Compound & Symmetry & System & Theory & Result \\
\hline
Ga$_{2}$CuPd$_{4}$Y & P4/mmm & - & AM05 & D(E) averaged from about 0.2 eV below to about 0.2 eV above E$_{F}$ 0.538 states/eV per atom \\
ordered Mg$_{0.5}$Zn$_{1.5}$Pd & P6/mmm & - & mBEEF & D(E) averaged from about 0.2 eV below to about 0.2 eV above E$_{F}$ 0.300 states/eV per atom \\
GaPt$_{2}$Ag & I4/mmm & on the lattice of MgPt2Ga & HISS & D(E) averaged from about 0.2 eV below to about 0.2 eV above E$_{F}$ 0.199 states/eV per atom; average Fermi velocity 12.86 10⁵ m/s \\
WHf$_{3}$C$_{4}$ & Pm$\bar{3}$m & - & HSE & D(E) averaged from about 0.2 eV below to about 0.2 eV above E$_{F}$ 0.212 states/eV per atom \\
HfNi$_{2}$Ge$_{2}$ & I4/mmm & - & AM05 & D(E) averaged from about 0.2 eV below to about 0.2 eV above E$_{F}$ 0.570 states/eV per atom \\
Sn$_{2}$Hf & Cmcm & -0.75% biaxial strain in the (001) plane & r²SCAN+rVV10 & D(E) averaged from about 0.2 eV below to about 0.2 eV above E$_{F}$ 0.326 states/eV per atom \\
WTaSi2 & P-6m2 & - & BEEF-vdW & D(E) averaged from about 0.2 eV below to about 0.2 eV above E$_{F}$ 0.503 states/eV per atom; average Fermi velocity 4.583 10⁵ m/s \\
Ga$_{5}$IrLa & P4/mmm & - & vdW-DF2 & D(E) averaged from about 0.2 eV below to about 0.2 eV above E$_{F}$ 0.422 states/eV per atom \\
V3Mo3Ge2 & R32 & - & TM & D(E) averaged from about 0.2 eV below to about 0.2 eV above E$_{F}$ 0.423 states/eV per atom \\
Ti$_{4}$C$_{2}$SbP & P$\bar{6}$m2 & - & r²SCAN-L & D(E) averaged from about 0.2 eV below to about 0.2 eV above E$_{F}$ 0.517 states/eV per atom \\
ordered Sn$_{0.25}$Ge$_{0.75}$ & R$\bar{3}$m & +1% uniaxial strain along [11-20] & GGA-PBEsol & D(E) averaged from about 0.2 eV below to about 0.2 eV above E$_{F}$ 0.061 states/eV per atom; E$_{strain}$ 0.693 meV/atom; σ$_{uniaxial}$ (tensile > 0) 0.875 GPa \\
V3IrPt2 & C2/m & - & HSE & D(E) averaged from about 0.2 eV below to about 0.2 eV above E$_{F}$ 0.539 states/eV per atom \\
Ga$_{6}$Ir$_{2}$CeLa & Amm2 & - & HISS & D(E) averaged from about 0.2 eV below to about 0.2 eV above E$_{F}$ 0.526 states/eV per atom \\
MnCo2Al & Fm-3m & -0.8% biaxial strain in the (001) plane & r²SCAN & D(E) averaged from about 0.2 eV below to about 0.2 eV above E$_{F}$ 0.556 states/eV per atom; average Fermi velocity 1.874 10⁵ m/s; spin polarization around the Fermi energy 34.24 %; largest atomic spin magnetic moment 2.902 μB; E$_{strain}$ 1.194 meV/atom; mean in-plane normal stress in the tension-positive convention -2.213 GPa \\
ordered Hf$_{0.5}$Zr$_{0.5}$S$_{1.5}$Te$_{0.5}$ & P3m1 & +1.5% biaxial strain in the (0001) plane, other dimensions held & optB86b-vdW & D(E) averaged from about 0.2 eV below to about 0.2 eV above E$_{F}$ 0.233 states/eV per atom; E$_{strain}$ 3.649 meV/atom; mean in-plane normal stress in the tension-positive convention 1.772 GPa \\
Al2C3 & C2/m & on the lattice of Mg2C3 & GGA-PBEsol & D(E) averaged from about 0.2 eV below to about 0.2 eV above E$_{F}$ 0.318 states/eV per atom \\
AgBrCl & P2$_{1}$/m & +1% uniaxial strain along [010] & HSE06+D3(BJ) & D(E) averaged from about 0.2 eV below to about 0.2 eV above E$_{F}$ 0.539 states/eV per atom; E$_{strain}$ 0.379 meV/atom; σ$_{uniaxial}$ (tensile > 0) 0.416 GPa \\
Pd$_{3}$Ca$_{2}$Sb & R$\bar{3}$m & - & r²SCAN+D3(BJ) & D(E) averaged from about 0.2 eV below to about 0.2 eV above E$_{F}$ 0.460 states/eV per atom \\
MgAs$_{2}$ & P2$_{1}$/m & - & HSE & D(E) averaged from about 0.2 eV below to about 0.2 eV above E$_{F}$ 0.055 states/eV per atom \\
SrCu2In2 & I4/mmm & - & HSEsol & D(E) averaged from about 0.2 eV below to about 0.2 eV above E$_{F}$ 0.404 states/eV per atom \\
InGaS2 & I4/mcm & - & mBEEF & D(E) averaged from about 0.2 eV below to about 0.2 eV above E$_{F}$ 0.090 states/eV per atom \\
TiMoAu & P4/nmm & on the lattice of TiNbAu & r²SCAN & D(E) averaged from about 0.2 eV below to about 0.2 eV above E$_{F}$ 0.548 states/eV per atom; orientationally averaged unscreened plasma frequency 3.819 eV; ω$_{p}$ (basal plane) 4.053 eV; bare c-axis plasma frequency ω$_{p}$,c 3.304 eV; direction-averaged resistivity scaling figure of merit (ρ$_{0λ}$) 14.88 10⁻¹⁶ Ω m²; basal-plane ρλ 13.54 10⁻¹⁶ Ω m² \\
Zn$_{2}$AgTi & Fm$\bar{3}$m & on the lattice of ZrAgZn2 & WC & D(E) averaged from about 0.2 eV below to about 0.2 eV above E$_{F}$ 0.692 states/eV per atom; average Fermi velocity 3.096 10⁵ m/s \\
Al$_{4}$TiSc & F$\bar{4}$3m & - & GGA-PBEsol & D(E) averaged from about 0.2 eV below to about 0.2 eV above E$_{F}$ 0.489 states/eV per atom; Hill-averaged shear modulus G$_{H}$ 87.25 GPa; Hill-averaged Young's modulus 204.7 GPa; elastic constant C$_{11}$ 228.1 GPa; elastic constant C$_{12}$ 42.30 GPa; elastic constant C$_{44}$ 83.68 GPa \\